DyFe5GaAl6 (Imm2) was studied in DFT (PBE), where its cell parameter a equals 5.021 Å, its b lattice parameter equals 8.665 Å and its lattice parameter c equals 8.622 Å. Ni6AuCu2Sn3 (Immm) (+1% biaxial strain in the (100) plane) was studied in MACE-MPA-0 (machine-learned potential), where its volume equals 14.0 Å^3/atom. Within MACE-MPA-0+D3(BJ) (machine-learned potential), spinel Mg$_2$SiO$_4$ (uniaxial ε_[110] = -2.4%, ε$_⊥$ = 0) is found to have an E$_{strain}$ of 6.049 meV atom⁻¹ and a uniaxial stress σ (positive in tension) of -8.741 GPa. TaSnSe4 (P-3m1) (on the lattice of VSnSe4) was studied in PBE+D3(BJ), where its mean nearest-neighbour distance equals 2.649 Å and its average distance from the Ta site to its 6 nearest neighbors equals 2.626 Å. Nb$_5$TaN$_6$ (Cm, #8) was studied in PET-OMAD-S (machine-learned potential), where its lowest optical phonon frequency at Γ (imaginary shown as negative) equals 146.8 1/cm. AlGa$_7$P$_3$As$_5$ (Cm, #8) ((001) plane strained biaxially by +1.6%, remaining dimensions unchanged) was studied in r²SCAN+D3(BJ), where its calculated direct gap E$_g$,dir equals 1.228 eV. Na$_2$GeO$_3$ (Cmc2$_1$, #36) was studied in HSE06@PBE, where its calculated direct gap E$_g$,dir equals 5.071 eV. Within PET-OMAD-S (machine-learned potential), Ga$_5$P$_2$As$_2$Sb (R3m, #160) (+3% equibiaxial strain in (0001)) is found to have a volume of 23.7 Å^3/atom. Within SevenNet-l3i5 (machine-learned potential), AgCs$_2$PBr$_6$ (P4/mmm, #123) is found to have a volume of 33.1 Å^3/atom. AgAuO$_8$I$_2$ (R3m, #160) was studied in MACE-MPA-0+D3(BJ) (machine-learned potential) (remark: without LO-TO splitting), where its ω$_{max}$(Γ) equals 757 1/cm. Within PET-OMAD-S (machine-learned potential), FeSbAs (Pmn21) (-0.5% biaxial strain in the (001) plane) is found to have a volume of 16.9 Å^3/atom. Within PBE0, Al$_4$Se$_3$S (P3m1, #156) is found to have a calculated electronic band gap of 2.50 eV.